Computed values

formula  method  remark  electron injection barrier [eV]  hole injection barrier [eV]
cubic Ag(111)/trigonal MgBr2(0001) Schottky contact  r2SCAN+rVV10 with HSE06 band edges  this method failed a lab check: a barrier's change between two metals on one substrate  1.33  4.13
I4/mmm Pt2Si(112) on Pm-3m BaSnO3(110), fit 3  r2SCAN+rVV10 with HSE06 band edges  this method failed a lab check: a barrier's change between two metals on one substrate  -0.0512  2.64